{"formula": "InGaZnO₄ with an amorphous structure", "case": "O atom (neighbours Zn at 1.89 Å (which has 4 O), Zn at 2.03 Å (4 O), Zn at 2.04 Å (3 O), In at 2.45 Å (6 O); 2.59 Å from the defect) at an O vacancy (charge 0; the missing O was bonded to 1 In and 3 Zn; nearest metals Zn at 1.6 Å, Zn at 1.8 Å, In at 1.9 Å, Zn at 2.5 Å and Ga at 3.3 Å), spectral broadening 1 eV, measured ZnO peak used as the energy calibration standard", "xc": "r²SCAN with half a core hole", "remark": "not checked against measurements; a learned potential made the glass", "σ_peak (O K-edge absorption, 1st of 2 peaks) [Mb]": 1.06, "O K-edge XAS peak cross-section (peak 2 of 2) [Mb]": 0.94}